Simulation summary

Si-K-Ge-Mg-O glass (cation ratio Si:K:Ge:Mg = 65:16:10:9) | r²SCAN (remark: a learned potential made the glass) | ε_s: 5.37